Computed values

Within LDA, L21 VFe$_2$Al (uniaxial [001] strain of -3%) is found to have a strain energy per atom of 13.52 meV per atom and a uniaxial tensile stress (negative in compression) of -13.35 GPa. Within GGA-PBE, Hg$_4$ZnS$_5$ [No. 160] ((10$\bar{1}$0) plane strained biaxially by -2.4%, remaining dimensions unchanged) is found to have a strain energy per atom of 11.83 meV per atom and an average in-plane stress (tensile positive) of -3.254 GPa. lisitsynite (KBSi$_2$O$_6$) (uniaxial [001] strain of -3%) was studied in r²SCAN, where its strain energy per atom equals 5.123 meV per atom and its uniaxial tensile stress (negative in compression) equals -4.423 GPa. rock-salt CsF [Fm-3m] (+4.5% biaxial strain in the (001) plane) was studied in rev-vdW-DF2, where its strain energy per atom equals 16.90 meV per atom and its average in-plane stress (tensile positive) equals 1.914 GPa.